{"formula": "CaMgSn6", "sg": "P4/mmm", "case": "Ta substituting for Ca, 1 in 4", "xc": "PET-MAD-S 1.6 (machine-learned potential)", "substitution energy [eV]": 3.39}
{"formula": "RhCo₇", "sg": "P6̄m2, No. 187", "case": "point defect Ir_Co (site 1 of 3), sublattice concentration 1/21", "xc": "PET-OMat-S (machine-learned potential)", "substitution energy [eV]": 0.00}